compound	case	method	remark	result
amorphous InGaZnO4	Ga atom (bonded to 4 O; 3.55 Å from the defect) at an O vacancy holding one H (charge +1; as H on metal; the missing O was bonded to 2 In, 1 Ga and 1 Zn; nearest metals Ga at 1.7 Å, In at 2.4 Å, Zn at 2.6 Å, In at 2.8 Å and Zn at 3.2 Å)	HSE06 on r²SCAN geometries	such values missed their lab check; a learned potential made the glass	⁷¹Ga QCC (C_Q) 13.2 MHz
amorphous ternary oxide containing indium and gallium in a mole ratio of 1 to 5	Ga atom (bonded to 5 O; 3.69 Å from the defect) at an O vacancy (charge 0; the missing O was bonded to 3 Ga; nearest metals Ga at 1.5 Å, Ga at 1.8 Å, Ga at 2.1 Å, Ga at 3.2 Å and Ga at 3.5 Å)	r²SCAN	such values missed their lab check; a learned potential made the glass	⁷¹Ga QCC (C_Q) -14.8 MHz; asymmetry parameter η of the electric field gradient tensor 0.55
amorphous oxide with a metal composition of In:Ga:Zn = 1:3:2	Ga atom (bonded to 4 O; 3.67 Å from the defect) at an O vacancy (charge 0; the missing O was bonded to 3 Ga; nearest metals Ga at 1.4 Å, Ga at 1.6 Å, Ga at 3.3 Å, Zn at 3.3 Å and Zn at 3.3 Å)	r²SCAN	such values missed their lab check; a learned potential made the glass; the sign means little, as η is near 1	⁷¹Ga QCC (C_Q) 7.6 MHz; asymmetry parameter η of the electric field gradient tensor 0.96
non-crystalline Ga2O3	Ga atom (bonded to 4 O; 3.28 Å from the defect) at an O vacancy holding one H (charge +1; as H on metal; the missing O was bonded to 3 Ga; nearest metals Ga at 1.8 Å, Ga at 1.8 Å, Ga at 2.6 Å, Ga at 3.1 Å and Ga at 3.4 Å)	r²SCAN	such values missed their lab check; a learned potential made the glass	⁷¹Ga QCC (C_Q) 22.5 MHz; asymmetry parameter η of the electric field gradient tensor 0.68